Computed values

formula & space group & case & functional & remark & defect–defect interaction energy (negative if attractive) [eV] \\
\hline
Ti-Pd-Ir compound Ti11PdIr4 & Cc, monoclinic & widely separated impurity pair & DFT (PBEsol) & doubtful: the cell, or its vacuum, may be too small for this result & 0.220 \\
Ca3Ta3WN7Cl & R3m & far pair & HISS & doubtful: it includes the strain energy of another functional's geometry & -0.307 \\
Pd-Pt-Au compound Pd13Pt2Au18 & P1, triclinic & middle dopant pair & HSE06 hybrid DFT & doubtful: it includes the strain energy of another functional's geometry & 0.182 \\
cadmium aluminum zinc oxide (Cd9Al2Zn13O24) & Cm, monoclinic & near configuration & SOGGA & doubtful: it includes the strain energy of another functional's geometry & 0.780 \\